Calculated properties

At the DFT-PBEsol level, monoclinic CdAgCuGeS2Se2 (#5) (remark: doubtful: the gap is so narrow that the bands may be crossed or inverted) shows a computed band gap of 0.03 eV. According to DFT-HSE06, a (10-10) slab of trigonal PbCa2Br6 (#162) (12.6 Å film) has a computed band gap of 4.64 eV. At the DFT-HSE06 level, the (11-20) surface of TaSnSe2 (P-6m2) (10.2 Å film) shows a computed band gap of 0.00 eV. According to HSE03, a (010) slab of monoclinic ZnAg2CaF8 (#12) (10.3 Å film) has a computed band gap of 0.00 eV.